First-principles data

Q: What does r2SCAN give for rhombohedral Ca3O5Si in R3m?
A: The energy of formation is -3.25 eV/atom.
When it is measured, the formation enthalpy is -2929 kJ/mol (hatrurite, 298 K).

Task: estimate the r2SCAN result for CoNi2 in Cmcm.
Answer: energy of formation 0.00 eV/atom

Q: What does HSE06 give for Ba2ZnN2 in I4/mmm?
A: The energy of formation is -0.42 eV/atom.

Task: estimate the r2SCAN result for BeCaO2 in P3121.
Answer: energy of formation -3.06 eV/atom